DFT (r2SCAN) gives vanadium-site magnesium (Mg(V)) in Cu3Au-type Ir3V (12.5% Mg) a cell parameter a of 3.816 Å, a mean dopant–neighbour distance over the 12 closest atoms of 2.747 Å and a change in cell volume per atom of 0.498 %.